First-principles data

Task: estimate the r2SCAN meta-GGA result for the (001) ordered PbS<sub>0.5</sub>Se<sub>0.5</sub> surface in I4<sub>1</sub>/amd (film thickness 9.0 Å).
Answer: E<sub>vac</sub> − E<sub>VBM</sub> 4.5 eV

Task: estimate the r²SCAN+rVV10 result for the (010) surface of Sc2AlNbO7 in Cm (13.3 Å film).
Answer: E<sub>vac</sub> − E<sub>VBM</sub> 6.5 eV

Q: What does DFT (PBEsol) give for the (010) YCuO<sub>3</sub> surface in Pbcm (film thickness 18.2 Å)?
A: The E<sub>vac</sub> − E<sub>VBM</sub> is 5.5 eV.

Q: What does DFT (PBEsol) give for the (11-20) ordered MgSe<sub>0.5</sub>Te<sub>0.5</sub> surface in R3m (film thickness 19.7 Å)?
A: The E<sub>vac</sub> − E<sub>VBM</sub> is 5.7 eV.

Task: estimate the r2SCAN meta-GGA result for the (001) facet of barium triselenide (BaSe<sub>3</sub>) in Cmcm (film thickness 14.6 Å).
Answer: E<sub>vac</sub> − E<sub>VBM</sub> 4.5 eV

Q: What does DFT (PBEsol) give for the (111) facet of cubic rubidium hexaiodopalladate(IV) (film thickness 12.8 Å)?
A: The E<sub>vac</sub> − E<sub>VBM</sub> is 5.4 eV.

Task: estimate the r2SCAN meta-GGA result for the (100) facet of silver thioaluminate (AgAlS<sub>2</sub>) in Pna2<sub>1</sub> (film thickness 13.2 Å).
Answer: E<sub>vac</sub> − E<sub>VBM</sub> 6.2 eV

Task: estimate the HSE12s result for the (110) MgAgP surface in F-43m (film thickness 8.6 Å).
Answer: E<sub>vac</sub> − E<sub>VBM</sub> 4.4 eV

Task: estimate the optB88-vdW result for the (001) surface of BaCdO2 in Pnma (17.9 Å film).
Answer: E<sub>vac</sub> − E<sub>VBM</sub> 5.1 eV

Q: What does HISS give for the (10-10) surface of Ra2SrPo3 in P-3m1 (8.7 Å film)?
A: The E<sub>vac</sub> − E<sub>VBM</sub> is 4.8 eV.

Task: estimate the optB88-vdW result for a sheet of InGaSTe in R3m (3 layers) (remark: doubtful).
Answer: E<sub>vac</sub> − E<sub>VBM</sub> 6.2 eV

Q: What does HSE06 hybrid DFT give for the (010) CsPdTe surface in C2/m (film thickness 4.6 Å)?
A: The E<sub>vac</sub> − E<sub>VBM</sub> is 3.8 eV.

Task: estimate the HSE06+D3 result for a sheet of FeC6Sn2N6 in P-3 (1 layer).
Answer: E<sub>vac</sub> − E<sub>VBM</sub> 6.5 eV

Q: What does DFT-LDA give for a (11-20) film of HgZn2S3 (about 8 Å thick (on the ordered crystal's own axes), with Te for the outermost S)?
A: The E<sub>vac</sub> − E<sub>VBM</sub> is 5.8 eV.

Q: What does HSE06 hybrid DFT give for the (11-20) facet of trihafnium tetranitride (Hf<sub>3</sub>N<sub>4</sub>) in R-3m (film thickness 6.8 Å)?
A: The E<sub>vac</sub> − E<sub>VBM</sub> is 4.3 eV.

Task: estimate the DFT (PBEsol) result for the (010) CaLa<sub>2</sub>ZrO<sub>6</sub> surface in P2<sub>1</sub>/c (film thickness 9.0 Å).
Answer: E<sub>vac</sub> − E<sub>VBM</sub> 5.3 eV